Calculated properties

1. shorted MIM structure with iridium-terminated IrAl(001) plates and a (001)-oriented P4mm PbZr0.5Ti0.5O3 insulator, 16 cation planes thick, ending in (Zr,Ti)O2 below and PbO above, ordered alloy, CsCl-type IrAl strained to fit the film, abrupt single-domain model, at the bottom electrode: RPBE on r2SCAN+rVV10 geometries (remark: the same calculation in r2SCAN+rVV10 missed its lab check; the electrode is strained by up to 5.7%; sensitive to the k-mesh; carriers spilled into the film in r2SCAN+rVV10, so barriers and fields reflect a pinned band edge, not the interface; includes any change in the interface's bonding) change in the electron barrier on polarization switching (pointing away from the electrode minus toward it) 1.33 eV
2. OH-terminated α-cristobalite SiO2(101) bearing 4.9 single Si–OH groups per square nanometer, Sb atom (in ClSb; bonded to Cl, and to O of the surface) of the adsorbed product of the step O-SbCl2* + H → O-SbCl* + HCl (earlier: SbCl3 binds at O-H and loses Cl as HCl), adsorbed at a surface density of 0.61 × 10¹⁴ per cm²: r2SCAN+rVV10 (remark: the product may have lower forms) bond length Sb-Cl 2.41 Å, bond length Sb-O (to the surface) 1.94 Å, height above the adsorbate-free surface's top heavy atom 1.3 Å
3. Zr(CH3O)(CH3) on Al-terminated D0₂₃-ZrAl3(110): r2SCAN+rVV10//rev-vdW-DF2 (remark: the same calculation in rev-vdW-DF2 missed its lab check) formation energy (against Zr(s), CH4(g), H2O(g) and H2(g)) -0.70 eV
4. amorphous InGaZnO4 quenched at 3 K/ps, O atom (bonded to 2 In and 2 Ga at 1.92 to 2.37 Å), pristine structure from quench run 6: r2SCAN with semicore states (remark: such values missed their lab check; a learned potential made the glass) quadrupole coupling C_Q of ¹⁷O -2.16 MHz
5. amorphous gallium zinc oxide (2:1 Ga:Zn) with one O replaced by N, on a threefold O site with Ga (1.80, 1.84 Å) and Zn (2.13 Å) neighbors in the defect-free host, Fermi energy at the conduction band edge, with respect to ½N2 and ½O2: HSE06 (remark: a learned potential made the glass; not checked against measurements, and a related check on crystals missed; a single hole may be bound too weakly; one site in one model; includes a lasting rearrangement of the glass) formation energy (charge 0) 4.33 eV
6. In2O3:S (Ia-3, [S] = 9.5×10²⁰ cm⁻³, 2.08% of O sites), non-SOC calculation, ordered array of neutral impurities, host at its undoped r2SCAN lattice constants: LAK on r2SCAN geometries (remark: not checked against measurements) shift on doping of the lowest level into which the valence band edge splits -0.084 eV, spectral weight of the lowest level into which the valence band edge splits 18 %, shift on doping of the second-lowest level into which the valence band edge splits -0.001 eV, spectral weight of the second-lowest level into which the valence band edge splits 69 %
7. beta-silicon carbide, nearest-neighbor C_{Si}–B_{Si} pair, 3C polytype, charge +1, Cs symmetry, local vibrational mode: the 5th highest of 6, mostly of atoms other than the defect's C and B, in a phonon gap: r²SCAN (remark: its lab check passed, but had no case like this; the structure may be metastable in r2SCAN) isotope shift of the harmonic wavenumber (¹⁰B in place of ¹¹B at the defect's B) 2.5 cm-1, isotope shift of the harmonic wavenumber (¹³C in place of ¹²C at a C 1.64 Å from the defect's B) -11.0 cm-1
8. reaction Rh(MeCp)(chd)* + O* → Rh(cyclo[CH2CHCHCHCHCH])(MeCp)* + OH* on Rh(211) precovered with 7.9 O per nm², 1.78 nm² cell, chd: 1,3-cyclohexadiene: RPBE//rev-vdW-DF2 (remark: the layer rearranges into a higher form than its reference, and a lower one may exist; an adsorbate's ring lies on the surface, and has nearly left its metal) activation barrier from the separately adsorbed reactants 1.18 eV
9. cubic boron nitride, nearest-neighbor Si_{B}–Si_{B} pair, minimum-energy configuration at every charge state: DD-r2SCAN (remark: not checked against measurements) transition level above valence band (+1/0) 4.96 eV, pressure coefficient of the transition level's height above the valence band (+1/0) 4 meV/GPa, pressure coefficient of the transition level's depth below the conduction band (+1/0) 0 meV/GPa
10. HZO (Pc), nearest-neighbor Si_{Hf}–La_{Zr} pair, polar orthorhombic phase, Hf and Zr in alternate (001) planes, charge 0, spin 1/2, about C1 symmetry, nucleus: Zr with 7 O at 2.03 to 2.41 Å, 2.05 Å from the atom with the most spin: DD-PBE0 on HSE06 geometries (remark: a lower, rearranged state exists) net spin on the atom (in its Voronoi cell) -0.008 electrons
11. zinc-blende GaAs (F-43m), N on As's site next to Zn on Ga's site, charge -1, atom: N with 3 Ga at 2.02 Å and 1 Zn at 2.12 Å, part of the defect: HSE06 ΔSCF on r2SCAN geometries (remark: such values missed their lab check; one k-point can split like atoms by about 0.3 eV) core-level N 1s binding-energy shift (relative to N on As's site at charge 0) -0.54 eV
12. vapor-phase conversion of MoHF5 and SiH4 into MoH2F4 and SiH3F by exchange of ligands: CCSD(T)//ωB97X-D3(BJ) (remark: not checked against measurements; a lower saddle may exist; its basis overbinds saddles with such heavy atoms, so the barrier is probably too low) activation enthalpy at 298 K (from separated reactants, singlet path) 53.8 kJ/mol
13. short-circuited Mo(110)/Pca2_1-ZrO2(001)/Mo(110) heterostructure, 8-cation-plane slab, bcc Mo in-plane strained to the film, sharp interfaces, single domain, polarization measured from the cubic fluorite phase, top interface carrying 1/2 fewer O and 1/2 extra F per outermost cation, P toward the top interface: LDA on r2SCAN+rVV10 geometries (remark: not checked against measurements) shift of the top interface's electron barrier from the stoichiometric interface's 0.21 eV
14. amorphous In-Zn oxide (In:Zn = 5:1), O atom (bonded to 3 In; to 4 In without the defect; 3.52 Å from the defect) at an O vacancy (charge +2; the missing O was bonded to 3 In; nearest metals In at 1.9 Å, In at 2.1 Å, In at 3.0 Å, In at 3.6 Å and In at 3.7 Å): r²SCAN (remark: such values missed their lab check; a learned potential made the glass; includes a lasting rearrangement of the glass) quadrupole coupling C_Q of ¹⁷O 4.62 MHz, field-gradient asymmetry η 0.23
15. Al6Re (Cmcm), nearest-neighbor V_{Al}–N_{i} pair, vacancy on the 8f Al site, in a hole beside the vacant site: PBEsol (remark: not checked against measurements; only metastable, as the same atoms are lower as a pair) formation energy relative to that of N's most stable site (extreme Al-rich limit, where a native defect costs no energy) 1.84 eV, formation energy relative to that of N's most stable site (extreme Re-rich limit, where a native defect costs no energy) 1.29 eV, formation energy relative to that of N's most stable site (chemical potentials midway between their two extremes) 1.51 eV
16. amorphous InGaO_x (In/Ga = 1/1), In atom (with a share of the trapped electrons; neighbours O at 2.08, 2.10, 2.12 and 2.19 Å; nearest metal In at 3.00 Å; 1.97 Å from the defect) at an O vacancy (charge 0; the missing O was bonded to 3 In and 1 Ga; nearest metals In at 1.6 Å, In at 2.0 Å, Ga at 2.4 Å, In at 2.4 Å and In at 3.7 Å): HSE06 on r2SCAN geometries (remark: such values missed their lab check, which had only other elements; a learned potential made the glass) quadrupole coupling C_Q of ¹¹⁵In 203 MHz, field-gradient asymmetry η 0.89
17. Si–H bond breaking in the silicon cluster model Si(SiH3)2F–H by the OH⁻ anion and N(CH3)4⁺ cation in aqueous solution, with 3 extra waters treated explicitly, 1 mol L⁻¹ preassembled etchant, via an associative path other than the lowest path identified: PBE0-D3(BJ)/SMD//B3LYP-D4 (remark: this method missed its lab check; rough, as a constrained structure stands in for a saddle) Gibbs energy barrier at 25 °C (largest rise from the reactants or any minimum reached first) 45.8 kJ/mol
18. amorphous Al2O3/amorphous InGa3Zn2O8 heterostructure, O atom (bonded to 2 Al at 1.70 to 1.81 Å with an angle of 156°; 4.7 Å from the defect's centre; 3.7 Å into the amorphous Al2O3 from the other interface) at an O vacancy (charge 0; 5.2 Å into the amorphous Al2O3 from the interface) in a stack: PBEsol ΔSCF on HSE06 geometries (remark: atoms' shifts narrowly missed their lab check; one small model of the interface) core-level O 1s binding-energy shift (relative to the same atom without the defect) 0.00 eV, initial-state part of the O 1s shift (relative to the same atom without the defect) 0.05 eV, final-state (screening) part of the O 1s shift (relative to the same atom without the defect) -0.05 eV
19. tin-doped ZrO2, monoclinic P21/c polymorph, 6.25% cation-site doping, 0% biaxial strain relative to the polar phase's (111) plane, lowest-energy orientation for this phase, one Zr30Sn2O64 SQS cell: PBEsol (remark: not checked against measurements; the monoclinic phase is strongly distorted) mean static permittivity (at fixed strain) 26.1, static permittivity normal to the film (at fixed strain, with its long axis at about 55° to the film's normal, its twofold axis at about 55° to the film's normal and the normal within its acute angle) 22.9, mean optical permittivity 5.27, lowest principal static permittivity (at fixed strain) 17.5, middle principal static permittivity (at fixed strain) 24.8, highest principal static permittivity (at fixed strain) 36.1
20. Al2O3/cation-terminated In0.5Ga0.5As(001), Al atom (bonded to 4 O at 1.71 to 1.81 Å; 1.9 Å from the defect's centre; 1.9 Å into the amorphous Al2O3 from the interface) at an O vacancy (charge +2; at the interface) in a stack: PBEsol ΔSCF on HSE06 geometries (remark: atoms' shifts narrowly missed their lab check; one small model of the interface; the alloy is an ordered stand-in; the frozen core made Al's shifts 12% off in test molecules) core-level Al 2p binding-energy shift (relative to the mean line inside the amorphous Al2O3 without the defect) 0.24 eV, initial-state part of the Al 2p shift (relative to the mean line inside the amorphous Al2O3 without the defect) 0.42 eV, final-state (screening) part of the Al 2p shift (relative to the mean line inside the amorphous Al2O3 without the defect) -0.18 eV
21. clean Si(111)-2×2 with adatoms, neutral S atom on Si's site, 1.54 nm² cell: rev-vdW-DF2//r2SCAN+rVV10 (remark: r2SCAN+rVV10 missed its lab check; includes a rearrangement of the surface) segregation energy from the sixth atomic layer to the top atomic layer (a site that bears an adatom) (negative if favourable) -1.50 eV, segregation energy from the sixth atomic layer to the top atomic layer (a threefold site) (negative if favourable) -1.98 eV, segregation energy from the sixth atomic layer to the second atomic layer (negative if favourable) -1.04 eV, segregation energy from the sixth atomic layer to the third atomic layer (negative if favourable) -0.78 eV
22. Ti2AlC (P63/mmc), Na_{Al}: r²SCAN (remark: a structure wasn't relaxed in its final electronic state) Bader charge of Na 0.69 e, magnetic moment of Na 0.13 μB, relaxation volume 7.7 Å³, shortest Na-Ti distance 2.95 Å, shortest Na-Al distance 3.10 Å
23. cubic indium(III) oxide, Co_{In}, In site type: 6 × O at mean 2.18 Å, spin polarization 3 μB at q = +1 and 4 μB at q = 0, metastable minimum used for q = +1: HSE06 (remark: such values missed their lab check) relaxation energy (charge +1, from the geometry of charge 0) 0.70 eV, Huang Rhys factor (charge +1, from the geometry of charge 0) 18, effective phonon energy (charge +1, along the +1/0 configuration coordinate) 32 meV, relaxation energy (charge 0, from the geometry of charge +1) 1.10 eV, Huang Rhys factor (charge 0, from the geometry of charge +1) 34, effective phonon energy (charge 0, along the +1/0 configuration coordinate) 29 meV
24. bare wurtzite ZnO(10-10), surface Zn atom (bonded to 3 O, and to N of the adsorbate; 0.1 Å above the adsorbate-free surface's top heavy atom; one of 2 alike) beside the adsorbed product of the step N2H4 → NHNH2* + H* (N2H4 dissociates at a bond to H), coverage 0.75 per nm²: HSE06 ΔSCF on r2SCAN+rVV10 geometries (remark: its calibration, in a metal, may not carry over; the product may have lower forms) core-level Zn 2p3/2 binding energy (from the vacuum level of the adsorbate-free surface, calibrated to one measured line) 1026.17 eV
25. gallium nitride, Ag_{Ga}, charge 0, spin 1, about Cs symmetry, nucleus: Ga with 4 N at 1.93 to 1.95 Å, 1.93 Å from the atom with the most spin, mean of 2 alike: r2SCAN on HSE06 geometries (remark: the isotropic part lacks core polarization; in a test radical the isotropic part was over 25% off the all-electron value) isotropic ⁶⁹Ga hyperfine coupling a -36.1 MHz, axial ⁶⁹Ga hyperfine coupling b (A∥ = a + 2b) -0.53 MHz
26. interstitial H near the interface of ZrO2/SiO2 on Si(001), 0.3 Å into the amorphous SiO2 from interface 4, the lower (001) face of Si against SiO2, bonded to 1 O at charge +1, bonded to 1 Si at charge -1: TASK (remark: one site in one model; one charge is only metastable; its depth differs with its charge; the same calculation in HSE06 missed its lab check) transition level above valence band of Si (0/-1) -0.39 eV
27. amorphous Ta3N5, reaction Ta-N + HBr → Ta-Br + H-N of one molecule with one Ta-N bond, lowest found in a search over such bonds: r2SCAN on r2SCAN+rVV10 geometries (remark: the same calculation in r2SCAN+rVV10 missed its lab check on reaction energies; a learned potential made the glass; the search is unsure in glasses with a metal; the attacked bond doesn't fully break) reaction energy (from the free gas and the empty glass, negative if favourable) -0.12 eV
28. hydroxylated monoclinic HfO2(-111) with 2.3 terminal and 2.3 bridging OH/nm², reaction Ni(CO)4 → Ni(CO)3* + CO (neutral ligand's displacement), lateral cell area of 1.31 nm²: transition-state theory on rev-vdW-DF2//r2SCAN+rVV10 (remark: not checked against measurements) log10 of the rate of crossing the barrier in s⁻¹ (from the gas at 1 Torr, per free site, 100 °C) -6.1, log10 of the rate of crossing the barrier in s⁻¹ (from the gas at 1 Torr, per free site, 200 °C) -4.6, log10 of the rate of crossing the barrier in s⁻¹ (from the gas at 1 Torr, per free site, 300 °C) -3.6, log10 of the rate of crossing the barrier in s⁻¹ (from the gas at 1 Torr, per free site, 400 °C) -2.9, log10 of the rate constant of crossing the barrier in s⁻¹ (from the adsorbed state, 100 °C) -0.4, log10 of the rate constant of crossing the barrier in s⁻¹ (from the adsorbed state, 200 °C) 2.5
29. reaction cyclo[CH2CH2CH2CH2CHCH]* → cyclo[CH2CH2CH2CHCHCH]* + H* on Si-terminated hexagonal MoSi2(10-11): harmonic transition-state theory on rev-vdW-DF2 (remark: this method missed its lab check on barriers) log10 of the forward rate constant in s⁻¹ (200 °C) -0.6, log10 of the forward rate constant in s⁻¹ (300 °C) 1.8, log10 of the forward rate constant in s⁻¹ (400 °C) 3.5, log10 of the backward rate constant in s⁻¹ (300 °C, per site at unit coverages) 4.4, log10 of the reaction probability per collision from the gas (300 °C) -4.4
30. cobalt (Fm-3m), Ru-O pair (Ru on Co's site and interstitial O), 108-site cell, pair distance 3.97 Å, 1 common host neighbour, O with 6 Co neighbours, moments parallel: r²SCAN change in the relaxation volume on pairing 0.1 Å³, largest displacement of a host atom 0.18 Å, Bader charge of Ru -0.33 e, shortest Ru-Co distance 2.46 Å, displacement of Ru off the lattice site 0.03 Å, Bader charge of O -1.17 e
31. β-phase Si3N4(0001), clean and reconstructed, one impact of a neutral 25 eV O atom, normal incidence, aimed 0.1 Å from the highest Si atom, along a line passing 0.10 Å from Si 0.6 Å below the top and 1.66 Å from N at the top, slab at 0 K: r2SCAN molecular dynamics (remark: one trajectory, not a mean) kinetic energy of the atoms that stay (at the run's end, after 242 fs) 5.12 eV, gain in potential energy (at the run's end, after 242 fs) 8.53 eV, energy carried off by the damping that stands for the surrounding solid (at the run's end, after 242 fs) 8.63 eV
32. gas-phase oxidative addition WCp2 + HI → WHCp2I: r2SCAN-D4//ωB97X-D3(BJ) (remark: the same calculation in ωB97M-V missed its lab check on transition metals' reaction enthalpies; strong spin-orbit coupling is left out) reaction enthalpy at 298 K -237.4 kJ/mol